Calculated properties

| Compound | Case | Theory | Remark | Transition level above valence band of Al0.25Ga0.75N (0/-1) [eV] |
|---|---|---|---|---|
| N vacancy with added O near the interface of Si$_{3}$N$_{4}$ on the polar faces of Al$_{0.25}$Ga$_{0.75}$N | interface 2 between Al$_{0.25}$Ga$_{0.75}$N (N face, (000-1)) and amorphous Si$_{3}$N$_{4}$, 1.4 Å into the Si$_{3}$N$_{4}$ | DFT-HSE06 | one site in one model; a metastable level; this method missed its lab check | 2.51 |